Computed values

Crystal  System  Method  Remark  Hf 4f7/2 binding energy shift relative to the substrate peak [eV]
fluorinated monoclinic HfO2(001) surface with 7.6 bridging F atoms per nm²  surface Hf atom (bonded to 5 O and 2 F, and to O of the adsorbate; 1.4 Å below the adsorbate-free surface's top heavy atom) beside adsorbed atomic O, θ = 0.95 nm⁻²  PBEsol ΔSCF on r²SCAN+rVV10 geometries  its lab check passed, but had no case like this; one of several forms of this termination; the surface is metastable, as it has a lower form; less sure for a transition metal in a compound  0.42